{"formula": "BaS3", "sg": "P-42_1m", "case": "self-trapped electron", "xc": "r²SCAN+rVV10", "self-trapping energy EST [eV]": 0.35, "trap level below the conduction band edge [eV]": 1.46, "strain energy of the distorted lattice [eV]": 1.11, "hopping barrier [eV]": 0.35}
{"formula": "Sr6TiO8", "sg": "Fm-3m", "case": "self-trapped hole", "xc": "r²SCAN", "self-trapping energy EST [eV]": 0.67, "energy level above the valence band maximum [eV]": 1.78, "strain energy of the distorted lattice [eV]": 1.11}